At the harmonic transition-state theory on rev-vdW-DF2 level, SiH2F_ad → SiH2_ad + F_ad on RhSi(011) (MnP-type, Si-terminated, axes b < a < c) (remark: this method missed its lab check on barriers) shows a log10 of the forward rate constant in s⁻¹ (200 °C) of 10.5, a log10 of the forward rate constant in s⁻¹ (300 °C) of 10.9, a log10 of the forward rate constant in s⁻¹ (400 °C) of 11.1 and a log10 of the backward rate constant in s⁻¹ (300 °C, per site at unit coverages) of 8.6. According to harmonic transition-state theory on optB88-vdW//rev-vdW-DF2, the reaction Ru(chd)(CO)3* → Ru(cyclo[CH2CHCHCHCHCH])(CO)3* + H* on Ru(0001) precovered with 5.0 O per nm² (1.59 nm² cell, chd: 1,3-cyclohexadiene) (remark: the same calculation in rev-vdW-DF2 missed its lab check on clean surfaces' barriers; the barrier may be too high, as the path starts above the reactants' lowest state; may be too fast, as any rise to the separated fragments isn't counted) has a log10 of the forward rate constant in s⁻¹ (200 °C) of 4.1, a log10 of the forward rate constant in s⁻¹ (300 °C) of 5.9, a log10 of the forward rate constant in s⁻¹ (400 °C) of 7.1 and a log10 of the reaction probability per collision from the gas (300 °C, if the layer doesn't block it) of 0.0. At the harmonic transition-state theory on optB88-vdW//rev-vdW-DF2 level, Ti(HBr)(NH)Br* dissociation into Ti(NH)Br* and HBr* on the N/Ti-terminated TiN(100) surface (remark: the same calculation in rev-vdW-DF2 missed its lab check on barriers; freeing the products takes more than this barrier; a reactant or product has no intact minimum) shows a log10 of the forward rate constant in s⁻¹ (200 °C) of 10.9, a log10 of the forward rate constant in s⁻¹ (300 °C) of 11.2 and a log10 of the forward rate constant in s⁻¹ (400 °C) of 11.4. At the harmonic transition-state theory on RPBE//rev-vdW-DF2 level, the elementary step SiH3CH3* + * → CH3* + SiH3* on Si-terminated TiSi2(111) in the C54 phase (remark: the reactant is unbound in this method, so this means little) shows a log10 of the forward rate constant in s⁻¹ (200 °C) of 2.8, a log10 of the forward rate constant in s⁻¹ (300 °C) of 4.4 and a log10 of the forward rate constant in s⁻¹ (400 °C) of 5.4. According to harmonic transition-state theory on rev-vdW-DF2, CF3C(O)O* dissociation to CF3CO* + O* at the (111) surface of iridium (remark: this method missed its lab check on barriers) has a log10 of the forward rate constant in s⁻¹ (200 °C) of 0.3, a log10 of the forward rate constant in s⁻¹ (300 °C) of 2.5, a log10 of the forward rate constant in s⁻¹ (400 °C) of 4.0 and a log10 of the backward rate constant in s⁻¹ (300 °C, per site at unit coverages) of 5.0. According to harmonic transition-state theory on optB88-vdW//rev-vdW-DF2, the surface reaction BBr(ads) → B(ads) + Br(ads) on W(110) (remark: the same calculation in rev-vdW-DF2 missed its lab check on barriers) has a log10 of the forward rate constant in s⁻¹ (200 °C) of 9.4, a log10 of the forward rate constant in s⁻¹ (300 °C) of 9.9, a log10 of the forward rate constant in s⁻¹ (400 °C) of 10.2 and a log10 of the backward rate constant in s⁻¹ (300 °C, per site at unit coverages) of 4.2. According to harmonic transition-state theory on rev-vdW-DF2, the reaction AlH2I* → AlH2* + I* on Al/Ir-terminated IrAl(110) (remark: this method missed its lab check on barriers; a bond is so stretched that an adsorbate may be little more than its pieces; the barrier may be far too high, as the path may not begin at the reactant's lowest pose; the saddle is mainly another motion than the bond's breaking) has a log10 of the forward rate constant in s⁻¹ (200 °C) of 5.2, a log10 of the forward rate constant in s⁻¹ (300 °C) of 6.4, a log10 of the forward rate constant in s⁻¹ (400 °C) of 7.3 and a log10 of the backward rate constant in s⁻¹ (300 °C, per site at unit coverages) of 6.2. According to harmonic transition-state theory on r2SCAN+rVV10//rev-vdW-DF2, the reaction TiBr3* → TiBr2* + Br* on Al-terminated Al3Ti(110) (remark: the same calculation in rev-vdW-DF2 missed its lab check on barriers; may include the slab's own magnetism; the program warned about an electronic state; no saddle was found on the path) has a log10 of the forward rate constant in s⁻¹ (200 °C) of 10.6, a log10 of the forward rate constant in s⁻¹ (300 °C) of 11.2 and a log10 of the forward rate constant in s⁻¹ (400 °C) of 11.6. At the harmonic transition-state theory on optB88-vdW//rev-vdW-DF2 level, the surface reaction CH3C(CH2)NH2_ads → CH3C(CH2)NH_ads + H_ads on NiSi(111), Ni/Si termination (remark: the same calculation in rev-vdW-DF2 missed its lab check on barriers) shows a log10 of the forward rate constant in s⁻¹ (200 °C) of 1.7, a log10 of the forward rate constant in s⁻¹ (300 °C) of 3.7, a log10 of the forward rate constant in s⁻¹ (400 °C) of 5.2, a log10 of the backward rate constant in s⁻¹ (300 °C, per site at unit coverages) of -1.5 and a log10 of the reaction probability per collision from the gas (300 °C) of 0.0. At the harmonic transition-state theory on optB88-vdW//rev-vdW-DF2 level, the reaction AlH(Me-amd)* → Al(Me-amd)* + H* on Rh(111) (Me-amd: N,N'-dimethylacetamidinate) (remark: the same calculation in rev-vdW-DF2 missed its lab check on barriers) shows a log10 of the forward rate constant in s⁻¹ (200 °C) of 12.9, a log10 of the forward rate constant in s⁻¹ (300 °C) of 13.0, a log10 of the forward rate constant in s⁻¹ (400 °C) of 13.1 and a log10 of the backward rate constant in s⁻¹ (300 °C, per site at unit coverages) of 13.1. At the harmonic transition-state theory on optB88-vdW//rev-vdW-DF2 level, the decomposition of adsorbed (CH3)3CNH to adsorbed (CH3)3CN and adsorbed H on the silicon-terminated (10-11) face of hexagonal MoSi2 (remark: the same calculation in rev-vdW-DF2 missed its lab check on barriers) shows a log10 of the forward rate constant in s⁻¹ (200 °C) of 3.4, a log10 of the forward rate constant in s⁻¹ (300 °C) of 5.2, a log10 of the forward rate constant in s⁻¹ (400 °C) of 6.5 and a log10 of the backward rate constant in s⁻¹ (300 °C, per site at unit coverages) of 3.7. At the harmonic transition-state theory on optB88-vdW//rev-vdW-DF2 level, CHCC* dissociation into CH* and C2* on the Al/Co-terminated CoAl(110) surface (remark: the same calculation in rev-vdW-DF2 missed its lab check on barriers; the barrier may be too low, as DFT didn't follow the whole path) shows a log10 of the forward rate constant in s⁻¹ (200 °C) of 4.5, a log10 of the forward rate constant in s⁻¹ (300 °C) of 6.0 and a log10 of the forward rate constant in s⁻¹ (400 °C) of 7.0. At the harmonic transition-state theory on optB88-vdW//rev-vdW-DF2 level, the surface reaction SiH2CH2CHCH2_ads → SiHCH2CHCH2_ads + H_ads on CoSi(100), Co/Si termination (remark: the same calculation in rev-vdW-DF2 missed its lab check on barriers) shows a log10 of the forward rate constant in s⁻¹ (200 °C) of 10.6, a log10 of the forward rate constant in s⁻¹ (300 °C) of 11.1 and a log10 of the forward rate constant in s⁻¹ (400 °C) of 11.5. At the harmonic transition-state theory on rev-vdW-DF2 level, the reaction Mo(Cp)* + H* → Mo* + CpH* on Si-terminated Mo3Si(110) (remark: this method missed its lab check on barriers; a lower minimum lies just before the saddle; only an estimate, as no saddle converged) shows a log10 of the forward rate constant in s⁻¹ (200 °C, per site at unit coverages) of -16.4, a log10 of the forward rate constant in s⁻¹ (300 °C, per site at unit coverages) of -11.1 and a log10 of the forward rate constant in s⁻¹ (400 °C, per site at unit coverages) of -7.4. At the harmonic transition-state theory on r2SCAN+rVV10//rev-vdW-DF2 level, the reaction Al(CH3)F* → Al(CH3)* + F* on Al/Ni-terminated NiAl(110) (remark: the same calculation in rev-vdW-DF2 missed its lab check on barriers) shows a log10 of the forward rate constant in s⁻¹ (200 °C) of 4.4, a log10 of the forward rate constant in s⁻¹ (300 °C) of 6.0, a log10 of the forward rate constant in s⁻¹ (400 °C) of 7.0 and a log10 of the backward rate constant in s⁻¹ (300 °C, per site at unit coverages) of 12.7. According to harmonic transition-state theory on optB88-vdW//rev-vdW-DF2, MoI3* dissociation to MoI2* + I* at the (110) surface of molybdenum (remark: the same calculation in rev-vdW-DF2 missed its lab check on barriers; a bond is so stretched that an adsorbate may be little more than its pieces; the barrier may be too low, as DFT didn't follow the whole path) has a log10 of the forward rate constant in s⁻¹ (200 °C) of 11.3, a log10 of the forward rate constant in s⁻¹ (300 °C) of 11.5, a log10 of the forward rate constant in s⁻¹ (400 °C) of 11.7 and a log10 of the backward rate constant in s⁻¹ (300 °C, per site at unit coverages) of 8.2. According to harmonic transition-state theory on optB88-vdW//rev-vdW-DF2, the reaction Ta(CH3CH(CH2)CH3)I4* → TaI4* + CH3CH(CH2)CH3* on Al-terminated Al3Ta(110) (remark: the same calculation in rev-vdW-DF2 missed its lab check on barriers) has a log10 of the forward rate constant in s⁻¹ (200 °C) of 11.1, a log10 of the forward rate constant in s⁻¹ (300 °C) of 11.4, a log10 of the forward rate constant in s⁻¹ (400 °C) of 11.6 and a log10 of the backward rate constant in s⁻¹ (300 °C, per site at unit coverages) of 0.8. At the harmonic transition-state theory on RPBE//rev-vdW-DF2 level, the reaction SiBrCl* → SiCl* + Br* on Si-terminated TiSi(210) (axes b < c < a) shows a log10 of the forward rate constant in s⁻¹ (200 °C) of 11.2, a log10 of the forward rate constant in s⁻¹ (300 °C) of 11.5, a log10 of the forward rate constant in s⁻¹ (400 °C) of 11.7 and a log10 of the backward rate constant in s⁻¹ (300 °C, per site at unit coverages) of 11.1. According to harmonic transition-state theory on rev-vdW-DF2, the surface reaction CH2NH_ads → CH2N_ads + H_ads on RhAl(110), Al/Rh termination (remark: this method missed its lab check on barriers) has a log10 of the forward rate constant in s⁻¹ (200 °C) of 6.2, a log10 of the forward rate constant in s⁻¹ (300 °C) of 7.5, a log10 of the forward rate constant in s⁻¹ (400 °C) of 8.4, a log10 of the backward rate constant in s⁻¹ (300 °C, per site at unit coverages) of 2.8 and a log10 of the reaction probability per collision from the gas (300 °C) of 0.0. According to harmonic transition-state theory on r2SCAN+rVV10//rev-vdW-DF2, the reaction SiCl3OC(CH3)(CHC(CH3)(O))* → SiCl2OC(CH3)(CHC(CH3)(O))* + Cl* on Si-terminated NiSi2(111) (remark: the same calculation in rev-vdW-DF2 missed its lab check on barriers; a lower, chelated state may have been missed) has a log10 of the forward rate constant in s⁻¹ (200 °C) of 1.3, a log10 of the forward rate constant in s⁻¹ (300 °C) of 3.2 and a log10 of the forward rate constant in s⁻¹ (400 °C) of 4.6. At the harmonic transition-state theory on RPBE//rev-vdW-DF2 level, the reaction Nb(CO)4* → Nb(CO)3* + CO* on Si-terminated NbSi2(10-12) (remark: the surface itself rearranges) shows a log10 of the forward rate constant in s⁻¹ (200 °C) of 10.7, a log10 of the forward rate constant in s⁻¹ (300 °C) of 11.3 and a log10 of the forward rate constant in s⁻¹ (400 °C) of 11.7. At the harmonic transition-state theory on rev-vdW-DF2 level, the transfer of an hfac ligand from adsorbed CuO(hfac) to the Cu(111) surface to leave adsorbed CuO (hfac: hexafluoroacetylacetonate) (remark: this method missed its lab check on barriers) shows a log10 of the forward rate constant in s⁻¹ (200 °C) of 3.1, a log10 of the forward rate constant in s⁻¹ (300 °C) of 4.8, a log10 of the forward rate constant in s⁻¹ (400 °C) of 6.0 and a log10 of the backward rate constant in s⁻¹ (300 °C, per site at unit coverages) of 11.8. According to harmonic transition-state theory on optB88-vdW//rev-vdW-DF2, the reaction WOI* → WO* + I* on Si-terminated tetragonal WSi2(112) (remark: the same calculation in rev-vdW-DF2 missed its lab check on barriers; the surface itself rearranges) has a log10 of the forward rate constant in s⁻¹ (200 °C) of 6.1, a log10 of the forward rate constant in s⁻¹ (300 °C) of 7.2, a log10 of the forward rate constant in s⁻¹ (400 °C) of 8.0 and a log10 of the backward rate constant in s⁻¹ (300 °C, per site at unit coverages) of 8.1. At the harmonic transition-state theory on optB88-vdW//rev-vdW-DF2 level, the reaction SiClF* → SiCl* + F* on Si-terminated TaSi2(10-12) (remark: the same calculation in rev-vdW-DF2 missed its lab check on barriers; the surface itself rearranges) shows a log10 of the forward rate constant in s⁻¹ (200 °C) of 8.3, a log10 of the forward rate constant in s⁻¹ (300 °C) of 8.9, a log10 of the forward rate constant in s⁻¹ (400 °C) of 9.4 and a log10 of the backward rate constant in s⁻¹ (300 °C, per site at unit coverages) of 7.4.